crystal & space group & system & method & density of states within about 0.4 eV of the Fermi level [states/eV per atom] \\
\hline
TaZr5Ge4 & P4/m, #83 & V_Zr[0] center (6-fold site), 30-atom supercell & vdW-DF-C09 & 0.652 \\
SnAg3Se3 & R-3, #148 & Sn_Ag[0] center, 28-atom supercell & DFT-HSE06 & 0.163 \\